crystal, space group, system, functional, work function [eV]
intermetallic TiMoAl₆, "P4/mmm, no. 123", (110) surface, DFT-r2SCAN, 4.12
palladium telluride (Pd₅Te₆), "C2/m, no. 12", (021) surface, r2SCAN+rVV10, 4.73
intermetallic Hf₂Sn, "Pnma, no. 62", (011) surface, DFT-r2SCAN, 4.14
intermetallic Sc₂Zr₂Co₂In₅, "Pbam, no. 55", (100) surface, DFT-r2SCAN, 4.15